crystal & case & functional & remark & average inverse phonon lifetime due to defects at 0.5 THz [ns⁻¹] & average inverse phonon lifetime due to defects at 1 THz [ns⁻¹] & average inverse phonon lifetime due to defects at 1.5 THz [ns⁻¹] & average inverse phonon lifetime due to defects at 2 THz [ns⁻¹] & average inverse phonon lifetime due to defects at 3 THz [ns⁻¹] & average inverse phonon lifetime due to defects at 4 THz [ns⁻¹] \\
\hline
α-germanium & substitutional Te, neutral, 1e20 defects/cm³ & PBEsol (partly with r2SCAN force constants) + T-matrix and Boltzmann transport & the same calculation in r2SCAN missed its lab check; from a small supercell, whose images affect the defect strongly; the host's gap nearly or wholly closes in this functional; the force constants are rough & 0.075 & 1.3 & 18 & 53 & 36 & 36 \\